{"formula": "tetragonal (P42/nmc) phase of Hf0.5Zr0.5O2 doped with Ga on 12.5% of cation sites, with 3.12% of the O sites vacant for charge compensation", "case": "fully relaxed, single Hf14Zr14Ga4O62 SQS", "xc": "DFT (LDA)", "remark": "the same calculation in r2SCAN+rVV10 missed its lab check; the tetragonal cell is distorted, and is tetragonal only on average", "energy referenced to the polar Pca21 structure [meV per formula unit]": -43.5}
{"formula": "the reaction Rh(MeCp)* + H* → Rh* + MeCpH* on Rh(211)", "case": "MeCpH: 1-methylcyclopentadiene", "xc": "r²SCAN+rVV10//rev-vdW-DF2", "remark": "the same calculation in rev-vdW-DF2 missed its lab check; the saddle is only one stage's, and another may be higher; the barrier may be too low, as DFT didn't follow the whole path; DFT didn't follow the whole path; the slab's lower magnetic state isn't used", "activation energy E_a (reference: reactants adsorbed separately) [eV]": 1.55}
{"formula": "(010) facet of YF3", "case": "ligand transfer F* + SiCl4 → Cl* + SiFCl3, which hands Cl to a top Y atom (originally bonded to 8 F), surface area of 1.66 nm² per cell", "xc": "transition-state theory on rev-vdW-DF2//r²SCAN+rVV10", "remark": "r2SCAN+rVV10 missed its lab check on barriers", "log10(rate/s⁻¹) per free site, from the gas at 1 Torr and 150 °C": -4.7, "log10(rate/s⁻¹) per free site, from the gas at 1 Torr and 250 °C": -3.6, "log10(rate/s⁻¹) per free site, from the gas at 1 Torr and 350 °C": -2.8, "log10 of the rate constant (s⁻¹) from the adsorbed state at 150 °C": 2.4, "log10 of the rate constant (s⁻¹) from the adsorbed state at 250 °C": 4.3, "log10 of the rate constant (s⁻¹) from the adsorbed state at 350 °C": 5.5}
{"formula": "Cu (111), bare", "case": "reaction HfCp2Cl2 → Hf(C5H5)2Cl* + Cl* (HfCp2Cl2 = dichlorobis(cyclopentadienyl)hafnium) at a full inhibitor layer of aniline (bound by aniline → C6H6N* + ½ H2; 5.4 per nm²), less one molecule per cell,, A = 1.48 nm² per cell", "xc": "rev-vdW-DF2//r²SCAN+rVV10", "remark": "not checked against measurements; a surface atom is drawn up, over an unknown barrier; from a constrained structure, not a true saddle", "transition-state energy relative to the separated reactants [eV]": 2.15, "E_a from the adsorbed state [eV]": 2.74, "inhibitor-induced shift in transition-state energy (inhibited minus uninhibited surface, each at its best site) [eV]": 2.37}
{"formula": "a-HfO2 with a surface OH coverage of 6.7 per nm²", "case": "reaction O-H* + SiMe3(OMe) → O-SiMe3* + MeOH (SiMe3(OMe) = methoxytrimethylsilane), A = 1.19 nm² per cell", "xc": "r²SCAN+rVV10", "remark": "not checked against measurements; one patch of a glass that a learned potential made", "reaction energy from the separated reactants to the adsorbed products [eV]": -1.15, "energy of the separated products relative to the separated reactants [eV]": -0.34, "by-product desorption energy [eV]": 0.81}
{"formula": "single Mo adatom on the W(110) surface", "xc": "r²SCAN+rVV10", "shortest adatom–W bond length at the saddle point of the hop with the lowest activation energy [Å]": 2.38, "perpendicular height at the transition state for the most favourable hop, referenced to the clean surface's highest atom [Å]": 1.89, "q_Bader at the saddle point of the easiest hop [e]": -0.03, "abs(μ_spin) on the adatom (Hirshfeld, easiest-hop saddle) [μ_B]": 0.00}
{"formula": "stack of two identically oriented MoS2 monolayers gliding from the AbA BcB to the AbA CaC arrangement", "case": "ε_biaxial = -4%, registry given bottom first, anions in caps", "xc": "DFT (LDA)", "remark": "the same calculation in r2SCAN+rVV10 missed its lab check", "width of a shear stacking boundary according to the Frenkel-Kontorova model [nm]": 4.22}
{"formula": "CH3N(C)CH2C(CH2)O* → CH3N(C)CH2C(CH)O* + H* on Ni(111)", "xc": "optB88-vdW//rev-vdW-DF2", "remark": "the same calculation in rev-vdW-DF2 missed its lab check", "activation barrier relative to the adsorbed reactant [eV]": 0.67}
{"formula": "an isolated pair of neutral H and S atoms", "case": "lowest electronic state found, head-on collision, by centre-of-mass energy", "xc": "scalar-relativistic LDA", "remark": "not checked against measurements", "internuclear separation at closest approach for E = 1000 eV [Å]": 0.1177, "internuclear separation at closest approach for E = 3000 eV [Å]": 0.0543}
{"formula": "Ru(CH3CH(CH2)CH3)Cl3* on Al-terminated RuAl(100)", "xc": "rev-vdW-DF2", "d(C–H) in the adsorbate [Å]": 1.17, "longest intra-adsorbate Ru-Cl bond length [Å]": 2.54}
{"formula": "free-standing TiO2 in the rutile structure (P42/mnm, (101) slab, thickness = 4 cation layers)", "case": "adsorbate-free", "xc": "PBEsol on r²SCAN+rVV10 geometries", "remark": "not checked against measurements; these methods wrongly put other TiO2 phases below rutile", "relative energy with respect to the bulk rutile phase (P42/mnm) [meV per cation]": 429.9}
{"formula": "asymmetric 43.2° grain boundary (5 -8 4)/(-10 -2 1) (Σ35) in CsCl-type RhAl", "xc": "DFT-r2SCAN", "excess volume per area, ΔV/A [Å]": 0.44, "nearest-neighbour Al–Al spacing (minimum) [Å]": 2.54, "closest Al-Rh approach [Å]": 2.37, "nearest-neighbour Rh–Rh spacing (minimum) [Å]": 2.71}
{"formula": "bare (111)-oriented iridium surface", "case": "C atom (in C9H17N2Zr; bonded to H, 2 C and Zr; one of 5 alike) of reacted ZrCp(NMe2)3 (split into C9H17N2Zr (on Ir) and C2H6N (on Ir)), surface concentration Γ = 0.98 nm⁻²", "xc": "r²SCAN ΔSCF on r²SCAN+rVV10 geometries", "remark": "its lab check passed, but had no case like this; other products may be lower; a charge-transfer final state, so the main line may lie higher", "carbon 1s electron binding energy below the Fermi level after calibration against a single experimental peak [eV]": 284.67}
{"formula": "amorphous SiO2 surface at a coverage of 4.1 OH per nm²", "case": "C atom (in a molecule with no bond to the surface; bonded to 3 H and C; C-C 1.52 Å; one of 2 alike) of intact adsorbed Zr(NEtMe)4, surface concentration Γ = 0.69 nm⁻²", "xc": "r²SCAN ΔSCF on r²SCAN+rVV10 geometries", "remark": "its lab check passed, but had no case like this; one small patch, and a learned potential made the glass; the surface is metastable, as it has a lower form; at best metastable, as a reacted form is lower", "C 1s core-electron binding energy (CEBE) from the adsorbate-free substrate's vacuum level on a scale anchored to one measured line [eV]": 290.10}
{"formula": "In-Ga-O in the amorphous phase (In:Ga at. ratio 1:5)", "case": "O atom (bonded to 1 In and 2 Ga; 2.62 Å from the defect) at an O vacancy holding two H (charge +2; as one H on metal and a hydroxyl; the missing O was bonded to 1 In and 3 Ga; nearest metals Ga at 1.9 Å, Ga at 2.2 Å, Ga at 2.3 Å, In at 2.5 Å and Ga at 3.6 Å)", "xc": "LAK on r²SCAN geometries", "remark": "such values missed their lab check; a learned potential made the glass", "NQCC C_Q for ¹⁷O [MHz]": 5.42}
{"formula": "anatase polymorph of TiO2 with 2 Mg and 4 Ta incorporated substitutionally at Ti sites for every 12 formula units", "case": "most stable ordering identified (P-1), optimized at zero stress, undistorted anatase axes labeled so that a ≤ b", "xc": "r²SCAN+rVV10", "remark": "not checked against measurements", "cell parameter a [Å]": 3.821, "unit-cell dimension b [Å]": 3.823, "c lattice parameter [Å]": 9.779, "cell volume divided by the number of formula units [Å^3]": 35.71, "max(abs(α − 90°), abs(β − 90°), abs(γ − 90°)) [degrees]": 0.1}
{"formula": "Ga-Zn-O in the amorphous phase (Ga:Zn at. ratio 1:2)", "case": "O atom (bonded to 1 Ga and 3 Zn; 3.63 Å from the defect) at an O vacancy holding one H (charge -1; as H on metal; the missing O was bonded to 4 Zn; nearest metals Zn at 1.6 Å, Zn at 1.8 Å, Zn at 1.9 Å, Zn at 2.1 Å and Zn at 2.9 Å)", "xc": "LAK on r²SCAN geometries", "remark": "such values missed their lab check; a learned potential made the glass; it may ionize in a larger cell; metals trap two of the electrons, and in HSE06 such forms are almost never as stable as charge +1", "NQCC C_Q for ¹⁷O [MHz]": 1.74}
{"formula": "gas-phase oxidative addition Ir(C2H4)Cp + NH3 → IrH(C2H4)(NH2)Cp", "xc": "PW6B95-D3(BJ)//ωB97X-D3(BJ)", "remark": "the same calculation in ωB97M-V missed its lab check on transition metals' reaction enthalpies", "ΔH_rxn at 298 K [kJ mol⁻¹]": -61.7}
{"formula": "fourth intermediate in the aqueous cleavage of the Si-N bond of Si(NH2)3-N(SiH3)2 (a cluster model of silicon nitride) by H3PO4", "case": "3 further explicit waters, etchant at 1 mol/L, associative path; at this point: adduct", "xc": "ωB97M-V/SMD//B3LYP-D4", "Si-N Wiberg bond order (bond to the leaving group)": 0.62, "IAO net charge q(Si) of the central atom [e]": 1.72, "IAO partial charge of the leaving nitrogen atom [e]": -1.32}
{"formula": "gaseous diiodosilane (SiH2I2)", "case": "Si atom (bonded to 2 H and 2 I), free molecule", "xc": "r²SCAN on r²SCAN+rVV10 geometries", "net Bader charge of the silicon atom in the ground state [e]": 2.35, "final-state partial charge on Si from Bader analysis, including the charge of the core hole [e]": 1.05}
{"formula": "H_ad–Hf_W complex, free-standing 2H-phase WSe2 single layer", "xc": "r²SCAN+rVV10", "remark": "the same atoms are lower as another defect; not checked against measurements", "formation energy when neutral (from hcp Hf, H2 gas and bcc W) [eV]": -0.50}
{"formula": "O vacancy near the amorphous Al2O3/amorphous In3GaZn2O8 interface", "case": "1.3 Å into the amorphous Al2O3 from interface 1, total charge +2, reaction: H in the O vacancy + H on a nearby anion → the vacancy + H2", "xc": "DFT-r2SCAN", "remark": "one path at one site in one model; an end point may not be fully relaxed; may include a change elsewhere in the stack; the path dips below its start; only H's modes are counted, with one too many at the saddle; not checked against measurements", "zero-point energy correction to the forward activation energy, with hydrogen [eV]": -0.107, "ZPE correction to the forward barrier (D) [eV]": -0.076, "zero-point energy correction to the reverse barrier for hydrogen [eV]": -0.025, "zero-point energy correction to the reverse barrier for deuterium [eV]": -0.017, "reaction-energy shift from zero-point motion for ¹H [eV]": -0.083, "ΔE_ZPE (reaction, D) [eV]": -0.059}
{"formula": "Si(100)-(2×1) with two H atoms per dimer, one at each end", "case": "C atom (in C2H6In; bonded to 3 H and In; one of 2 alike) of the adsorbed product of the step Si-H* + InMe3 → Si-InMe2* + CH4, surface concentration Γ = 0.85 nm⁻²", "xc": "HSE06 ΔSCF on r²SCAN+rVV10 geometries", "remark": "its lab check passed, but had no case like this; the product may have lower forms", "C 1s core-electron binding energy (CEBE) from the adsorbate-free substrate's vacuum level on a scale anchored to one measured line [eV]": 288.45}
{"formula": "gas-phase dissociation iPr-amd⁺ (rearranged) → CH3CHNC(CH3)NCH(CH3)2⁺ + CH3", "case": "parent molecule: the neutral radical of the N,N'-diisopropylacetamidinato ligand", "xc": "ωB97M-V//ωB97X-D3(BJ)", "remark": "not checked against measurements", "energy change on dissociation at 0 K [eV]": 3.59}